Calculated properties

magnesium metastannate (MgSnO$_3$) (Pbca) by r2SCAN → highest vibration at Γ, without the longitudinal shift 813 cm⁻¹, share of the strongest infrared line between 770 and 1250 cm⁻¹ in the strength of all 1 %, strength of the strongest infrared line between 770 and 1250 cm⁻¹ 42 km/mol per formula unit, strength per volume of all the infrared lines between 770 and 1250 cm⁻¹ 1.18 km/mol per Å³, strongest infrared line between 770 and 1250 cm⁻¹ 784 cm⁻¹
LaCu3Cr4O12 (Im-3) by r2SCAN → formation energy -2.02 eV/atom